DFT results

According to DFT-PBEsol, Ga₂CaS₂Te₂ (C2) has a hole conductivity effective mass (directional harmonic mean) of 0.415 mₑ, a Voigt–Reuss–Hill shear modulus of 13.95 GPa, a Hill Young's modulus EH of 36.32 GPa, a Poisson's ratio (Voigt–Reuss–Hill average) of 0.302 and a speed of sound (longitudinal, polycrystalline) of 3.415 km s⁻¹.